First-principles data

r²SCAN run on interstitial C at the coincidence interface of C54 TiSi2(001) with N-terminated wurtzite AlN(000-1), one solute atom per 0.79 nm², matched at 4:9 surface cells, rotated by 0.1°, AlN strained by 2.5% and 1.9%, with a the shortest axis and c the longest (remark: not checked against measurements; an idealized interface, with no sites tried inside the AlN) finished: segregation energy from an interstitial site in bulk TiSi2 (negative if bound) (most stable site) = -2.36 eV